DFT results

At the r²SCAN+U level, Tl2MoF5 (space group C2/c) shows a number of electrons in occupied 6s states per Tl atom of 1.8, a DOS-weighted average of E − E_VBM over occupied Tl 6s states of -3.20 eV, a number of electrons in occupied 6p states per Tl atom of 0.5, a DOS-weighted average of E − E_VBM over occupied Tl 6p states of -4.22 eV, a number of electrons in occupied 4d states per Mo atom of 3.9 and a DOS-weighted average of E − E_VBM over occupied Mo 4d states of -2.49 eV.
At the r²SCAN+rVV10 shifted to the HSE06 gap level, aluminum monoselenide (space group R-3m) shows a refractive index extrapolated to infinite wavelength of 2.48, an ε_inf of 6.13, a refractive index n (λ = 589 nm) of 2.64, a long-wavelength Δn of 0.093, a Δn at 589 nm of 0.090 and an absorption threshold for vertical transitions at α = 1 μm⁻¹ of 3.00 eV.
At the DFT-HSE06 level, Li2MnGeCl6 (space group R3) shows a calculated minimum direct band gap of 4.59 eV.
According to DFT-r2SCAN, Ce2InS5 (space group Pbam) has an In-site Vzz of 5.19 ×10²¹ V/m², a quadrupole asymmetry parameter for indium of 0.68, a magnitude of CQ(In) of 96.9 MHz and a highest In NQR frequency of 15.5 MHz.
According to DFT-r2SCAN, BiCm3O3 (space group C2/m) has an electron m* (∥ b) of 0.21 m0, an electron effective mass in a direction tilted 6 degrees from the perpendicular to the ab plane of 0.30 m0 and a me* at 6° from a of 0.51 m0.
At the DFT-r2SCAN level, Tm2Pd2In (space group P4/mbm) shows an average volume per atom of 21 Å^3/atom.
At the r²SCAN+rVV10 level, NaAgCa2Br6 (space group R3) shows a mh* (ab plane) of 12 m0 and an effective mass of holes in the c direction of 4.5 m0.
According to r²SCAN+rVV10, C12H14CoLiN10O2 (space group C2/c) has a calculated minimum direct band gap of 4.70 eV.
According to r²SCAN+U+rVV10, CuMnBr4 (space group P2) has a calculated band gap Eg of 0.0 eV.
According to r²SCAN+rVV10, Ba2Cu2As3 (space group Cmcm) has an optical absorption per unit volume of a small spherical particle in water between 400 and 700 nm of 13 μm²/μm³ and an optical absorption per unit volume of a small spherical particle in water between 700 and 1350 nm of 7.2 μm²/μm³.
At the r²SCAN+rVV10 level, Th6PdSb2 (space group P-62m) shows an average Bader charge of Th of 0.83 e, an average Bader charge of Pd of -1.81 e and an average Bader charge of Sb of -1.60 e.
At the DFT-r2SCAN level, FePdSi (space group P4/nmm) shows a Si-site Vzz of -1.06 ×10²¹ V/m² and a quadrupole asymmetry parameter for silicon of 0.00.
According to DFT-r2SCAN, Ba3Ag2Ge3 (space group Cmcm) has an average Bader volume per Ba atom of 29.2 Å3, an average Bader volume per Ag atom of 27.0 Å3 and an average Bader volume per Ge atom of 32.3 Å3.
At the DFT-r2SCAN level, Sr2ErGaS5 (space group Cmc21) shows an average electron effective mass of 0.38 m0.
According to DFT-r2SCAN, Ca2Pd4AgAs3 (space group P-4m2) has an optical absorption per unit volume of a small spherical particle in water between 400 and 700 nm of 25 μm²/μm³ and an optical absorption per unit volume of a small spherical particle in water between 700 and 1350 nm of 8.1 μm²/μm³.
At the DFT-r2SCAN level, YScMg6 (space group P4/mmm) shows an average volume per atom of 23 Å^3/atom.